Formula  Theory  d(Sc-N) to the leaving ligand in the reactant [Å]  Total Wiberg-Mayer bond index to the leaving ligand  Inverse compliance constant of the breaking bond [N/m]  Total Bader charge of the departing ligand in the reactant complex [e]  Vertical electronic dissociation energy (unrelaxed fragments) [kJ mol⁻¹]
gas-phase reaction ScCp2(NMe2) → ScCp2 + NMe2  PBE0-D3(BJ)  2.038  0.89  220  -0.63  345